Computed values

Compound & Space group & Theory & Result \\
\hline
C12H12I2N2Zn & C2/c & r2SCAN+rVV10 shifted to the HSE06 gap & direct absorption onset at α = 1 μm⁻¹ 3.35 eV; theoretical E_onset − Eg 0.04 eV; direct absorption onset at α = 10 μm⁻¹ 4.04 eV; α_dir(589 nm) 0.00 per μm; ideal solar cell efficiency for a 0.5 μm thick absorber with direct absorption only 1.9 % \\
Na4Ag2AsP & Amm2 & r2SCAN with spin–orbit coupling & r2SCAN-calculated gap including spin-orbit effects 0.99 eV \\